Simulation summary

Within PBEsol, a Ga$_{Zn}$ center in CaCu$_{2}$Zn$_{2}$ (space group I4/mmm) (1 in 10) is found to have a substitution energy of -0.4 eV.

A sheet of CoC4N2H8O4 (space group C2/m) (2 layers) was studied in HSE06+D3 (remark: doubtful: two programs disagree under rVV10), where its calculated band gap equals 4.0 eV.

Within MACE-MPA-0 (machine-learned potential), Cu2HgSnSe3S (space group Cm) is found to have a shear modulus (Hill average) of 17.83 GPa, a Young's modulus (Hill average) of 47.96 GPa, a highest zone-centre vibration of the computed cell of 275.4 cm⁻¹, an energy of mixing from Cu2HgSnSe4 and Cu2HgSnS4 in the I-42m structure of 0.115 meV/atom, a Poisson's ratio (Hill average) of 0.345 and a longitudinal speed of sound in a polycrystal of 3.533 km/s.

Within r²SCAN, the (110) surface plane of TiRuCoGe (space group F-43m) (8.4 Å film) (remark: doubtful) is found to have a net moment of 0.0 μB/atom.

A Pb$_{Ti}$ center in B27-titanium monoboride (6.25% Pb) was studied in PBEsol, where its density of states within about 0.4 eV of the Fermi level equals 0.485 states/eV per atom.

The (001) surface of Fe3Ni4 (space group Immm) (8.7 Å film) was studied in PBEsol, where its work function equals 4.7 eV.

MoCoGa (space group I4mm) was studied in r²SCAN, where its calculated band gap equals 0.0 eV.

Within TASK, the (100) surface of HfGeO4 (space group I41/amd) (10.0 Å film) is found to have an ionization energy of 7.5 eV.

Within r²SCAN, a V$_{Ba}$[0] center in BaFeP (space group P4/nmm) (24-atom cell) is found to have a density of states within about 0.4 eV of the Fermi level of 0.754 states/eV per atom.

Within mBEEF, a Zr$_{Nb}$ center in Nb$_{2}$Ni (space group I4/mcm) (1 in 16) (remark: doubtful: it includes the strain energy of another functional's geometry) is found to have a substitution energy of -0.1 eV.

Within HSE06, a Hg$_{In}$ center (site 3 of 5) in In$_{5}$N$_{3}$P$_{2}$ (space group Cm) (1 in 15) is found to have a density of states within about 0.4 eV of the Fermi level of 0.095 states/eV per atom.

Within PBEsol, Au$_{8}$CdInSb$_{6}$ (space group Immm) is found to have a volume of 22 Å³/atom.